formula, case, functional, remark, desorption energy of the etching product [eV]
"fluorinated monoclinic ZrO2(-111), with 18.0 F per nm²", "reaction ZrCl4* → Zr vacancy + ZrCl4(g) at a top Zr atom (originally bonded to already come out onto the surface, 6.4 Å from its site, and has 6 F), in a rebuilt form of the surface, 1.33 nm² cell", ωB97M-V//r²SCAN+rVV10, "not checked against measurements; a state may be metastable; the surface has many rebuilt forms, and lower ones may exist; the surface is metastable, as it has a lower form", 2.18
NiCl₂(10-14) with a single NiCl₂ unit added, "reaction Ni(NH3)* + 2 Cl* → NiCl2(NH3)(g) at the added Ni atom (originally bonded to 4 Cl), 1.44 nm^2 surface supercell", rev-vdW-DF2//r²SCAN+rVV10, not checked against measurements, 1.60
β-ZrF₄(-111) surface, "reaction Zr(CH3)* + 3 F* → Zr vacancy + ZrF3(CH3)(g) at a top Zr atom (originally bonded to 6 F), 1.80 nm^2 surface supercell", HSE06-D3(BJ)//r²SCAN+rVV10, not checked against measurements, 2.30
α-AlF3(01-12) at its fivefold site, "reaction AlBr3* → Al vacancy + AlBr3(g) at a top Al atom (originally bonded to 5 F), 1.92 nm² cell", RPBE//r²SCAN+rVV10, not checked against measurements; a state may be metastable, 0.97
amorphous form of HfF₄, "reaction Hf(Me2amd)* + 3 F* → Hf vacancy + HfF3(Me2amd)(g) (Me2amd = N,N'-dimethylacetamidinate) at a top Hf atom (originally bonded to 6 F), 1.39 nm^2 surface supercell", r²SCAN+rVV10, not checked against measurements; one site of one small amorphous model, 3.74
CoCl2(10-14), "reaction CoI2* → Co vacancy + CoI2(g) at a top Co atom (originally bonded to 5 Cl), 1.49 nm² cell", HSE06-D3(BJ)//r²SCAN+rVV10, not checked against measurements, 3.07
fluorinated α-phase Al₂O₃(0001) with 10.2 F per square nanometre, "reaction Al(py)2* + 3 F* → Al vacancy + AlF3(py)2(g) (py = pyridine) at a top Al atom (originally bonded to 3 F and 3 O), for a reconstructed variant of the surface, lateral cell area 1.37 nm²", RPBE//r²SCAN+rVV10, "not checked against measurements; a state may be metastable; the starting site has a lower form; the surface has many rebuilt forms, and lower ones may exist", 1.85
"GaF₃(01-12), fivefold site", "reaction Ga(acac)2* + F* → Ga vacancy + GaF(acac)2(g) at a top Ga atom (originally bonded to 5 F), 2.01 nm^2 surface supercell", rev-vdW-DF2//r²SCAN+rVV10, not checked against measurements; a state may be metastable, 3.53
β-ZrF₄(100) surface, "reaction ZrI3* + F* → Zr vacancy + ZrFI3(g) at a top Zr atom (originally bonded to 6 F), 1.54 nm^2 surface supercell", ωB97M-V//r²SCAN+rVV10, not checked against measurements, 2.40
bare β-Ga2O3(010), "reaction Ga(tfac)3* + 3 H* (on O) → Ga vacancy holding 3 H + Ga(tfac)3(g) (tfac = trifluoroacetylacetonate) at a top Ga atom (originally bonded to 3 O), 1.37 nm² cell", RPBE//r²SCAN+rVV10, "not checked against measurements; a state may be metastable; crowded by its periodic images; the surface is metastable, as it has a lower form", -0.18
F-terminated bixbyite In₂O₃(111) (3.4 F nm⁻²), "reaction In(py)* + 3 F* → In vacancy + InF3(py)(g) (py = pyridine) at a top In atom (originally bonded to 3 O and 3 F), 1.78 nm^2 surface supercell", HSE06-D3(BJ)//r²SCAN+rVV10, not checked against measurements; a state may be metastable, 5.26
"fluorinated monoclinic HfO2(-111), with 18.3 F per nm²", "reaction Hf(NH3)* + 4 F* → Hf vacancy + HfF4(NH3)(g) at a top Hf atom (originally bonded to already come out onto the surface, 6.3 Å from its site, and has 6 F), in a rebuilt form of the surface, 1.31 nm² cell", ωB97M-V//r²SCAN+rVV10, "not checked against measurements; the surface has many rebuilt forms, and lower ones may exist; the surface is metastable, as it has a lower form", 3.43
YF3(010), "reaction YH* + 2 F* → Y vacancy + YHF2(g) at a top Y atom (originally bonded to 8 F), 1.66 nm² cell", ωB97M-V//r²SCAN+rVV10, not checked against measurements, 6.55
Ru(0001) slab with an adatom, "reaction Ru(acac)* → Ru(acac)(g) at the added Ru atom (originally bonded to 3 Ru), 1.57 nm^2 surface supercell", r²SCAN+rVV10, not checked against measurements; another spin state is close in energy; its electronic state is in doubt, 5.34
"fluorinated wurtzite ZnO(10-10), with 11.9 F per nm²", "reaction Zn(HCOO)* + F* → Zn vacancy + ZnF(HCOO)(g) at a top Zn atom (originally bonded to 4 F and 1 O), 1.34 nm² cell", ωB97M-V//r²SCAN+rVV10, "not checked against measurements; the surface is metastable, as it has a lower form", 2.74
Mo(110) with an adatom, "reaction Mo(acac)2* → Mo(acac)2(g) at the added Mo atom (originally bonded to 4 Mo), 1.75 nm² cell", RPBE//r²SCAN+rVV10, not checked against measurements; a state may be metastable, 3.22